Computed values

PET-MAD-S 1.6 (machine-learned potential) run on Nb₃CN₂ (Amm2, orthorhombic), neutral N-on-C antisite (N_{C}), 30-atom cell, μi = μi(pure element) finished: E_f = -2.0 eV
GGA-PBEsol run on ordered Sn₀.₅Ge₀.₂₅Si₀.₂₅O₂ (C2, monoclinic), neutral interstitial Li (Liᵢ), 24-atom cell, μi = μi(pure element) (remark: doubtful: it relaxed to a cell whose proportions differ from the given one's by over 8%) finished: E_f = -0.1 eV
PET-OMat-S (machine-learned potential) run on FeSi-type OsSi (P213), neutral Si vacancy, 32-atom cell, Si-rich finished: E_f = 2.4 eV
PET-OMAD-S+D3(BJ) (machine-learned potential) run on ordered Sc₀.₅In₀.₅N (R-3m, rhombohedral), neutral Sc-on-In antisite (Sc_{In}), 32-atom cell, μi = μi(pure element) finished: E_f = -4.4 eV
GGA-PBEsol run on Ge3N4 (I-43d), neutral N interstitial, 28-atom cell, Ge-rich (remark: doubtful: it includes the strain energy of another functional's geometry) finished: E_f = 3.7 eV
r²SCAN run on ordered Ge₀.₅Si₂.₅N₄ (Pm, monoclinic), neutral N vacancy (V_{N}) (site 5 of 8), 28-atom cell, μi = μi(pure element) finished: E_f = 4.9 eV
LDA run on ordered In₀.₂Ga₀.₄Al₀.₄N (Cm, monoclinic), neutral In-on-Al antisite (In_{Al}) (site 2 of 2), 30-atom cell, μi = μi(pure element) (remark: doubtful: it includes the strain energy of another functional's geometry) finished: E_f = 2.9 eV
optB88-vdW run on β-lithium aluminide, neutral native Li interstitial (Liᵢ), supercell size: 32 atoms, chemical potential limit: Al-rich (remark: doubtful: it includes the strain energy of another functional's geometry) finished: E_f = 2.5 eV
r2SCAN+rVV10 run on CuBiSCl₂ (Cmcm, orthorhombic), neutral native Bi interstitial (Biᵢ), 30-atom cell, μi = μi(pure element) (remark: doubtful: it includes the strain energy of another functional's geometry) finished: E_f = 3.7 eV
LDA run on Zn₃GeO₄ (R3m, rhombohedral), neutral Ge vacancy (V_{Ge}), 32-atom cell, μi = μi(pure element) (remark: doubtful: it includes the strain energy of another functional's geometry) finished: E_f = 0.5 eV
optB88-vdW run on ordered SnS₀.₂₅Se₁.₇₅ (Pm, monoclinic), neutral Sn vacancy (V_{Sn}) (site 1 of 4), 24-atom cell, μi = μi(pure element) (remark: doubtful: it includes the strain energy of another functional's geometry) finished: E_f = 2.6 eV
GGA-PBE run on RuCuAl₄ (I422, tetragonal), neutral Cu vacancy (V_{Cu}), 24-atom cell, μi = μi(pure element) (remark: doubtful: it includes the strain energy of another functional's geometry) finished: E_f = 0.9 eV
GGA-PBEsol run on ThSbTe (P4/nmm, tetragonal), neutral Te-on-Th antisite (Te_{Th}), 24-atom cell, μi = μi(pure element) finished: E_f = 3.4 eV
PET-OMat-S (machine-learned potential) run on MoMn₂Si (Fm-3m, cubic), neutral Mn-on-Si antisite (Mn_{Si}), 32-atom cell, μi = μi(pure element) finished: E_f = 1.2 eV
PET-OMat-S+D3(BJ) (machine-learned potential) run on Mg3ZnS4 (Pm-3m), neutral Zn interstitial, 32-atom cell, from the pure elements finished: E_f = 2.4 eV
GGA-PBEsol run on ordered Hg₀.₂₅Zn₀.₇₅Se₀.₅Te₀.₅ (Pmm2, orthorhombic), neutral Te vacancy (V_{Te}) (next to 2 Hg and 2 Zn), 32-atom cell, μi = μi(pure element) finished: E_f = 1.4 eV